Calculated properties

| formula | symmetry | theory | total magnetic moment per atom [μ_B/atom] |
|---|---|---|---|
| Li6GaAlO16 | C2/m, no. 12 | DFT (r2SCAN) | 0.17 |